Computed values

Compound  Space group  Case  lab value  Theory  Remark  Surface energy [J/m2]
Hf₂IrAl₃  P6₃/mmc  (10-10) surface, 4.5 Å film  -  DFT (LDA)  doubtful: it includes the strain energy of another functional's geometry  2.17
PtPd5  C2/m  (010) surface, 16.5 Å film  -  r2SCAN+SOC  doubtful: it includes the strain energy of another functional's geometry  1.80
Mg₄YCu₂  R-3m  (10-11) surface, 12.2 Å film  -  DFT-r2SCAN  -  1.03
RbLiPdF₆  P312  (11-20) surface, 5.2 Å film  -  DFT-PBEsol  -  0.74
Y₆NiBr₁₀  P-1  (010) surface, 8.1 Å film  -  HISS  doubtful: it includes the strain energy of another functional's geometry  0.09
Mn₂CoZn  F-43m  (110) surface, 4.0 Å film  -  DFT-HSE06  doubtful: it includes the strain energy of another functional's geometry  0.38
Zr₂Mo₃Ge₄  P2₁/c  (010) surface, 10.2 Å film  -  HSEsol  doubtful: it includes the strain energy of another functional's geometry  2.13
SrAu₂Ag₂  I4/mmm  (100) surface, 6.2 Å film  -  SevenNet-l3i5 (machine-learned potential)  -  0.66
CrMnCoSi  F-43m  (110) surface, 5.9 Å film  -  MACE-MPA-0 (machine-learned potential)  -  2.05
K₂GeF₆  Fm-3m  (111) surface, 14.2 Å film  -  r2SCAN+rVV10  -  0.21
ordered Mg₀.₅Zn₀.₅La  P4/mmm  (110) surface, 8.0 Å film  -  vdW-DF-cx  doubtful: it includes the strain energy of another functional's geometry  1.12
YAu₃Ga₂  C2/m  (100) surface, 22.9 Å film  -  DFT-r2SCAN  -  1.09
ZnSe  R3m  (11-20) surface, 10.0 Å film  ZnSe (F-43m): surface energy = 0.6 J/m² ((110) face, fracture energy, fracture experiments)  DFT-r2SCAN  -  0.40
AgAl₃  Pmmn  (010) surface, 8.0 Å film  -  WC  doubtful: it includes the strain energy of another functional's geometry  1.11
InBi  P-6m2  (11-20) surface, 8.6 Å film  -  r2SCAN+SOC  -  0.22
Au₃CuIn₂Sn₆  P-3m1  (10-10) surface, 7.6 Å film  -  DFT-PBEsol  -  0.53